Calculated properties

BaN6 (No. 70) / DFT (LDA) (remark: doubtful: it includes the strain energy of another functional's geometry) / E_form: -0.4 eV atom⁻¹ [lab value: BaN6 (P21/m): formation enthalpy -5.3 kcal/mol]
MoNbPd4 (Pmmm) / DFT-HSE06 (remark: doubtful: it includes the strain energy of another functional's geometry) / E_form: -0.3 eV atom⁻¹
ZrW2AlC2 (No. 194) / BEEF-vdW / E_form: -0.4 eV atom⁻¹
Mg2VAs3 (Cmc21) / PET-OMAD-S (machine-learned potential) / E_form: -0.2 eV atom⁻¹
W2IrRu (Cmmm) / rSCAN (remark: doubtful: it includes the strain energy of another functional's geometry) / E_form: -0.1 eV atom⁻¹
RbLiMgSe2 (No. 119) / PET-OMAD-S (machine-learned potential) / E_form: -1.3 eV atom⁻¹
MgZn2SeTe2 (No. 156) / PET-MAD-S 1.6 (machine-learned potential) / E_form: -0.8 eV atom⁻¹
Pb4Ge2S3Se3 (No. 12) / DFT-r2SCAN / E_form: -0.5 eV atom⁻¹
CdInBiTe (R3m) / SCAN+rVV10 / E_form: -0.2 eV atom⁻¹
Ba2MgS3 (No. 164) / DFT-PBEsol / E_form: -1.8 eV atom⁻¹
InGa4AlN6 (P3m1) / DFT-r2SCAN / E_form: -0.7 eV atom⁻¹
Zr4CN2 (No. 139) / DFT-PBEsol (remark: doubtful: two programs disagree under PBEsol) / E_form: -1.4 eV atom⁻¹
LaAgSi (I41md) / AM05 (remark: doubtful: it includes the strain energy of another functional's geometry) / E_form: -0.5 eV atom⁻¹
BiVO4 (No. 12) / DFT-r2SCAN / E_form: -2.1 eV atom⁻¹
BiSbSSe2 (No. 12) / HSE06+D3(BJ) / E_form: -0.4 eV atom⁻¹
Al4PAs3 (No. 156) / DFT-HSE06 (remark: doubtful: it includes the strain energy of another functional's geometry) / E_form: -0.7 eV atom⁻¹